crystal, system, theory, remark, work function (10.3 per nm²) [eV], mean Bader charge per adsorbate (10.3 per nm²) [e]
B adatom overlayer on Rh(100), in-plane cell area 1.16 nm², rev-vdW-DF2, the surface itself rearranges; lies above a mixture of thinner and denser layers in rev-vdW-DF2, 5.53, 0.26